Simulation summary

According to LDA on rescaled PBEsol geometries, the close-packed step edges (alternating A/B) on the (0001) face of Ru in P6_3/mmc, no. 194 (non-reconstructed, one atomic layer in height) (remark: the same calculation in r2SCAN+rVV10 missed its lab check; not converged with the slab's thickness or the k-mesh) has a formation energy per unit step length extrapolated to the non-interacting step limit from terrace widths between 4.7 and 14.0 Å of 238.9 meV/Å. At the PBEsol on HSE06 geometries level, interstitial B in diamond cubic Si in Fd-3m (charge 0, spin 1/2, about Cs symmetry, nucleus: Si with 4 Si at 2.33 to 2.36 Å, 3.26 Å from the atom with the most spin) (remark: this charge is never the stable one; the isotropic part lacks core polarization) shows a Si-29 contact hyperfine constant of -59.8 MHz and an anisotropic HF interaction constant b for ²⁹Si (defined by A∥ = a + 2b) of -13.5 MHz. At the RPBE on rescaled rev-vdW-DF2 geometries level, Ge in place of one Ta atom 3.3 Å below the N-terminated ε-TaN(10-11) surface (remark: the same calculation in rev-vdW-DF2 missed its lab check on pure metals) shows an E_f(Ge_Ta) with respect to solid Ge and Ta of 3.87 eV. At the ωB97M-V//r2SCAN+rVV10 level, C2H6/freestanding 1L-MoS2 with V_S in the top S plane at a concentration of 1 per 16 sites of that plane (molecular adsorbate, areal density 0.72 nm⁻²) (remark: not checked against measurements) shows an adsorption energy, defined as E(adsorbate/surface) − E(surface) − E(free adsorbate) of -0.30 eV. According to r2SCAN+rVV10, Al(111)-supported Co6 cluster (lowest-energy structure found, unreacted with the surface) (remark: this method missed its lab check; a larger cell may hold a lower, longer shape; rests on an intact structure that is metastable against reacting with the surface; the reference is hcp Co, though this method puts fcc lower) has an E_f/atom, referenced to the bulk metal of 0.94 eV. At the r2SCAN meta-GGA level, an extra Cu atom in amorphous W2N (relaxed from the largest voids, mean over sites) (remark: a learned potential made the glass) shows a Bader partial charge of copper at the transition state of the lowest-activation-energy hop of 0.25 e, a volume assigned to copper by Bader partitioning at the transition state of the lowest-activation-energy hop of 11.6 Å^3, a magnetic moment of Cu at the saddle point of the lowest-barrier hop of 0.0 μB and a closest-atom distance from Cu at the transition state of the lowest-barrier diffusion hop of 2.04 Å. At the ωB97M-V//ωB97X-D3(BJ) level, the pre-reaction complex in the gas-phase reaction of HN(CH3)2 with cyclo[OSiH2OSiH2OSiH2OSiH2] to give CH3N(CH3)SiH2OSiH2OSiH2OSiH2OH (singlet; second reactant: a molecular model of a siloxane ring of four Si; surface modeled: silica) (remark: not checked against measurements) shows a H − H(separated reactants) at 298 K of -31.2 kJ/mol. At the r2SCAN meta-GGA level, Cu on Ga's site in wurtzite GaN in P63mc (net spin 3 μB at charge +1 and 2 μB at charge 0) (remark: such barriers missed their lab check, and real ones can be far lower) shows a classical barrier to hole trapping by the defect in charge state 0, from configuration-coordinate curves of 0.02 eV and a Marcus barrier height for hole trapping at the defect with charge 0 of 0.02 eV. According to r2SCAN meta-GGA, N on C's site next to P on Si's site in 4H-SiC in P63mc (4H polytype, charge 0, on the C site with 4 Si at 1.88 to 1.90 Å and the Si site with 4 C at 1.88 to 1.89 Å, atom: C with 1 P at 1.81 Å and 3 Si at 1.88 to 1.91 Å, 1.8 Å from the defect) has a ground-state Bader charge of C of -2.49 e and a change in C Bader charge relative to the perfect crystal of 0.24 e. According to RPBE, atomic N adsorbed on bare Cu(111) (coverage 1.14 per nm²) (remark: the same calculation in r2SCAN+rVV10 missed its lab check) has an adsorption energy, defined as E(adsorbate/surface) − E(surface) − E(free adsorbate) of -3.46 eV and an E(adsorbate/surface) − E(surface) − ½E(N2) of 1.60 eV. At the HSE06 (partly with r2SCAN force constants) + T-matrix and Boltzmann transport level, the Fe_In defect in GaInO4Zn in R3m, no. 160 (ordered model, q = +2, spin moment 3 μB, without phonon-carrier scattering, n_def = 1×10²⁰ cm⁻³) (remark: the same calculation in r2SCAN missed its lab check on dopants that give free carriers; the defect's scattering is probably a little low; leaves out scattering by the defect's spin or reorientation; the change in the bonds probably reaches beyond the atoms calculated; the real, disordered material conducts heat much less well) shows an avg. phonon-defect relaxation rate 1/τ_def (f = 0.5 THz) of 0.037 ns⁻¹, an avg. phonon-defect relaxation rate 1/τ_def (f = 1 THz) of 0.52 ns⁻¹, an avg. phonon-defect relaxation rate 1/τ_def (f = 1.5 THz) of 2.6 ns⁻¹, an avg. phonon-defect relaxation rate 1/τ_def (f = 2 THz) of 8.9 ns⁻¹, an avg. phonon-defect relaxation rate 1/τ_def (f = 3 THz) of 59 ns⁻¹ and an avg. phonon-defect relaxation rate 1/τ_def (f = 4 THz) of 100 ns⁻¹. According to a mean-field microkinetic model on rev-vdW-DF2 (worse than guessing on published processes), thermal atomic layer deposition of MoSi2 from MoOCl4 followed by SiH4 on the Si-terminated (112) surface of tetragonal MoSi2 (doses: 10 Pa for 2 s then 100 Pa for 10 s, with 5 s purges) (remark: this model missed its lab check; some by-products' volatility is assumed; saturation is unsure, as dense layers rebuild the surface; no growth of MoSi2, with solid SiO2 favoured; that may be false, as this functional puts deposition too far uphill; not yet steady) has a net per-cycle Mo growth at 100 °C of 0.00 atoms/nm², a net per-cycle Si growth at 100 °C of -0.014 atoms/nm², a net per-cycle Mo growth at 200 °C of 0.00 atoms/nm² and a net per-cycle Si growth at 200 °C of 0.035 atoms/nm². At the r2SCAN+rVV10//rev-vdW-DF2 level, the (113) face of Si2Ti in Fddd, no. 70 (outer planes as cut: Ti/Ti/Si/Si at depths of 0.0/0.6/0.8/1.4 Å, axes: 4.8 × 8.3 × 8.5 Å) (remark: not checked against measurements) shows a work function Φ of 3.21 eV. When Si2Ti (Fddd) is measured, the work function is 4 eV (approximate mid-value of reported values). At the rev-vdW-DF2 level, Al(CH3)I adsorbed on Al-terminated theta-CuAl2(001) shows a Bader charge on the adsorbate (net) of 0.11 e, a ΔΦ_ads at an area of 1.46 nm² per adsorbate of 0.21 eV and a highest-frequency harmonic mode of the adsorbate of 3013 cm^-1. At the PBEsol on r2SCAN geometries level, the APB on (110) in InSb in F-43m, no. 216 (laterally shifted from the ideal geometry, under 2% biaxial tension in the fault plane) (remark: not checked against measurements) shows a fault energy per unit area of 174 mJ/m². At the optB88-vdW//r2SCAN+rVV10 level, the reaction Hf(NMe2)4 → HfC8H24N4(H)* (in which the surface's O-H bond parts, with what it took from the surface in brackets; Hf(NMe2)4 = tetrakis(dimethylamido)hafnium) at a full inhibitor layer of pivalic acid (bound by tBuCOOH + OH* → C5H9O2* + H2O; 3.3 per nm²), less one molecule per cell, on amorphous HfO2 with 6.7 OH per nm² (1.19 nm² cell) (remark: not checked against measurements; an unconfirmed saddle; one patch of a glass that a learned potential made) shows a ΔETS (vs. separated reactants) of -0.61 eV, a barrier height measured from the adsorbed state of 0.75 eV and a ΔETS = ETS(with inhibitor) − ETS(without inhibitor), best site on each surface of 1.67 eV. At the HSE06 on r2SCAN geometries level, an O atom (bonded to 1 In, 1 Ga and 1 Zn at 1.82 to 2.09 Å) in a-InGaZnO (In:Ga:Zn = 2:1:2) (defect-free, melt-quenched sample 4) (remark: such values missed their lab check; a learned potential made the glass) shows an electric quadrupole coupling constant C_Q of the O-17 nucleus of 4.96 MHz. According to r2SCAN meta-GGA, c-Si (Fd-3m) at a substitutional Sn doping level of 9.2×10²⁰ cm⁻³ (atomic fraction 1.85%) (periodic neutral impurities, r2SCAN lattice of the undoped host, spin-orbit coupling neglected) (remark: not checked against measurements) has a ΔEV on doping (host-core aligned) of 0.062 eV, a remaining spectral weight at the top of the valence band of 95 %, a Sn share of the VB edge of 6.8 %, a doping-induced conduction band edge shift (aligned at the host cores) of 0.003 eV, a retained spectral weight at the conduction band minimum (CBM) of 99 % and a fraction of the conduction band edge state on tin of 2.4 %. According to PBEsol + Boltzmann transport with a constant mean free path, AlAu in P2_1/m, no. 11 (at the r2SCAN equilibrium geometry, lattice constants ordered b < a < c) (remark: the same calculation in r2SCAN missed its lab check; so anisotropic that a polycrystal's value can lie far from the mean) has a Hall carrier density at 295 K from the absolute value of the average Hall coefficient of 11.6 ×10²² cm⁻³ and a carrier Hall mobility normalised to a mean free path of 1 nm at 295 K of 0.408 cm²/Vs. At the r2SCAN+rVV10 level, the reaction O-H* + Ru(EtCp)2 → O-Ru(EtCp)* + EtCpH (Ru(EtCp)2 = bis(ethylcyclopentadienyl)ruthenium) at a full inhibitor layer of 2,2,6,6-tetramethyl-3,5-heptanedione (enol) (bound by Hthd + OH* → C11H19O2* + H2O; 1.4 per nm²), less one molecule per cell, on amorphous SiO2 with 4.1 OH per nm² (1.45 nm² cell) (remark: not checked against measurements; one patch of a glass that a learned potential made; the slab has a lower form) shows a ΔETS (vs. separated reactants) of 0.65 eV, a barrier height measured from the adsorbed state of 1.65 eV, a ΔE, separated reactants → adsorbed products of -0.25 eV and an overall energy change of reaction from isolated reactants to isolated products of 1.82 eV. According to PBE0-D3(BJ)//ωB97X-D3(BJ), the gas-phase dissociation WOCl4(NHMe2) → WOCl4 + HNMe2 (remark: not checked against measurements) has a bond dissociation energy (BDE) at 0 K of 1.02 eV. According to HSE06 hybrid DFT, the O-site N dopant in amorphous InGaZnO (In/Ga/Zn = 4/2/3) (remark: a learned potential made the glass; not checked against measurements, and a related check on crystals missed) has a SD over sites of the energy of incorporation from ½N2 into an existing oxygen vacancy (charge 0 before, -1 after, Fermi level at the conduction band edge) of 0.68 eV. According to DFT (PBEsol), orthorhombic antipolar ZrO2 (space group No. 61, Pbca) containing cerium on 6.25% of its cation sites (coherent with the (111) plane of the polar phase at +3% biaxial strain, in its own most stable orientation, one SQS supercell (Zr30Ce2O64)) (remark: not checked against measurements) has a relative energy (polar Pca2_1 film = 0) of 4.2 meV per formula unit. At the r2SCAN meta-GGA level, an O atom (bonded to 1 In, 1 Ga and 1 Zn; to 1 In, 1 Ga and 2 Zn without the defect; 1.81 Å from the defect) at an O vacancy holding two H (charge +2; as one H on metal and a hydroxyl; the missing O was bonded to 1 In, 1 Ga and 2 Zn; nearest metals In at 2.0 Å, Zn at 2.2 Å, Zn at 2.4 Å, Ga at 2.6 Å and Zn at 3.5 Å) in a-InGaZnO (In:Ga:Zn = 1:1:2) (remark: not checked against measurements; a learned potential made the glass; includes a lasting rearrangement of the glass; without the cell's charged background, about 0.2 eV higher per unit of positive charge; with the core hole its sign may differ) shows an O 1s binding energy shift in the initial-state approximation, relative to the O mean in the pristine film of 0.16 eV and an initial-state chemical shift of the O 1s XPS binding energy from the same atom's defect-free value of 0.03 eV.